First-principles data

crystal	space group	method	remark	magnetic moment [μ_B/atom]
DyNa₃Cl₆	P2₁/c, monoclinic	r2SCAN+rVV10	4f moments left out	0.00
NiSi₂P₃	Cc, monoclinic	r²SCAN	-	0.00